Formula; Space group; System; Functional; Remark; Result
Ti2NbSb; P4/mmm; -; PBEsol; -; heat of formation -0.40 eV per atom
Zr2Ir3Al2; R-3m; -; r2SCAN; without LO-TO splitting; ω_max(Γ) 349 cm⁻¹
ordered NbAs0.5P0.5; Pc; +5.4% shear strain between [100] and [010]; r2SCAN; -; lowest zone-centre optic mode frequency (negative when imaginary) 139.8 cm⁻¹
K3InNb2O8; P-3m1; -; SCAN+rVV10; -; computed band gap 4.76 eV
C15 Laves phase TaV2; -; -1% uniaxial strain along [110]; HSE06; without LO-TO splitting; ω_max(Γ) 323 cm⁻¹
Rb2SeO2F4; I4/mmm; -; LDA; -; conduction-band effective mass 0.92 mₑ
Ta2SiC; R-3m; -; PET-MAD-S 1.6 (machine-learned potential); doubtful: the cell is unstable against strain in DFT; K0 207 GPa
Mg2CdS2Se; Cmc2_1; -; r2SCAN; -; heat of formation -1.34 eV per atom